When the F-vacancy pair (F_{C}–V_{C}) in 4H-silicon carbide (P63mc, no. 186) (h and k C sites, moment 1 μB for q = +2 and 0 μB for q = +1, metastable structure for q = +2) is calculated with DD-r2SCAN (remark: it has rearranged away from the named sites; such barriers missed their lab check, and real ones can be far lower), the ΔE_b for e⁻ capture (Marcus), initial charge state +2 is 1.57 eV and the Marcus-theory energy barrier to hole capture, initial charge +1 is 0.03 eV.